DFT results

Formula	Symmetry	Case	Method	Result
AgPd2Lu	P4/mmm	-	HSE06	lowest Γ-point phonon frequency excluding acoustic modes (imaginary reported as negative) 98.79 cm^-1
BiTlLi2O4	I-42m	-	r2SCAN	lowest Γ-point phonon frequency excluding acoustic modes (imaginary reported as negative) 97.02 cm^-1; mean high-frequency relative permittivity 6.335; orientationally averaged refractive index in the long-wavelength limit 2.517; refractive index difference ne − no -0.234
IrPS	P213	-	HSE06	lowest Γ-point phonon frequency excluding acoustic modes (imaginary reported as negative) 143.3 cm^-1
Ga2Mg6N	Fm-3m	-	PBEsol	lowest Γ-point phonon frequency excluding acoustic modes (imaginary reported as negative) 79.39 cm^-1; e-ph coupling constant 0.438; electron mean free path (EMFP) at room temperature 8.320 nm
Zr3Mg5	I4/mmm	-	PET-OMAD-S (machine-learned potential)	lowest Γ-point phonon frequency excluding acoustic modes (imaginary reported as negative) 103.7 cm^-1
MgGeN2	R-3m	ε_[11-20] = +0.5%, uniaxial	PBEsol	lowest Γ-point phonon frequency excluding acoustic modes (imaginary reported as negative) 209.0 cm^-1; lattice contribution to the thermal conductivity normal to the c axis at room temperature 19.09 W/(m K); Tr(κL)/3 at room temperature with zero isotopic mass variance 18.46 W/(m K)
CuSn5	Cmmm	-	r2SCAN	lowest Γ-point phonon frequency excluding acoustic modes (imaginary reported as negative) -60.70 cm^-1
AlZnTi	P-6m2	-	HSE06	lowest Γ-point phonon frequency excluding acoustic modes (imaginary reported as negative) 103.3 cm^-1
AgInGa4S4Se4	P-42m	-	r2SCAN	lowest Γ-point phonon frequency excluding acoustic modes (imaginary reported as negative) 38.61 cm^-1
MgHg3SeTe3	R3m	-	PET-MAD-S 1.6 (machine-learned potential)	lowest Γ-point phonon frequency excluding acoustic modes (imaginary reported as negative) 19.03 cm^-1
Ti2ZnSn	P4/mmm	-	HSE06	lowest Γ-point phonon frequency excluding acoustic modes (imaginary reported as negative) 101.2 cm^-1
ThCa2S4	Cmmm	uniaxial [001] strain of -4.5%, laterally clamped	PBEsol	lowest Γ-point phonon frequency excluding acoustic modes (imaginary reported as negative) 59.91 cm^-1; mean high-frequency relative permittivity 5.282; orientationally averaged refractive index in the long-wavelength limit 2.298